With r2SCAN meta-GGA, we obtain for cubic TiZrBa$_{2}$O$_{6}$ in Fm$\bar{3}$m, cubic a lattice constant a of 8.195 Å. Calculations on Mg2AgLa in Fm-3m with r2SCAN meta-GGA yield a volume of 24 Å³ per atom. Calculations on tetragonal Al$_{2}$Co$_{2}$Ti in I4mm, tetragonal with GGA-PBEsol yield a formation energy of -0.5 eV per atom. With vdW-DF-cx, we obtain for the (11$\bar{2}$0) surface plane of rhombohedral Al$_{2}$GaIn$_{2}$As$_{5}$ in R3m, rhombohedral (8.3 Å thick film) an electron affinity of 3.8 eV.